{"compound": "NbTi2CAs2", "space_group": "P3m1", "method": "PBEsol", "energy of formation [eV per atom]": -0.73}
{"compound": "LiCs2SbCl6", "space_group": "Fm-3m", "system": "under 4 GPa pressure", "method": "PBE", "theoretical smallest direct gap [eV]": 3.362}